Simulation summary

crystal & symmetry & system & method & remark & result \\
\hline
trimolybdenum silicide & Pm$\bar{3}$n, cubic & vanadium substituting for Si & r2SCAN & - & Bader charge of V 0.75 e; magnetic moment of V 0 μB; relaxation volume 3.0 Å³; shortest V-Mo distance 2.74 Å \\
V on Ta's site in amorphous Ta2N & - & mean over sites & r2SCAN & a learned potential made the glass & Bader charge of V 1.02 e; Bader volume of V 10.7 Å³; magnetic moment of V 0.4 μB; distance from V to its nearest atom 2.00 Å \\
Ta5N6 & P63/mcm & V migration by the interstitial mechanism & r2SCAN & - & Bader charge of V (at the transition state) 1.41 e; magnetic moment of V (at the transition state) 1.77 μB; relaxation volume (at the transition state) 12.0 Å³; shortest V-N distance (at the transition state) 1.86 Å \\